Calculated properties

Cu₂Al₃ (P-3m1, trigonal), Cl at a vacancy of Cu near Cu on Al's site, replacing one 2d Al atom / r2SCAN meta-GGA (remark: not checked against measurements) / formation energy relative to that of off-center Cl on Al's site, at the 2d Al site: -0.17 eV